DFT results

With r2SCAN with HSE06 band edges, we obtain for NiAl on a SiGe(001) substrate (remark: this method failed its lab check) an n-type SBH of 0.65 eV and a p-type SBH of 0.38 eV.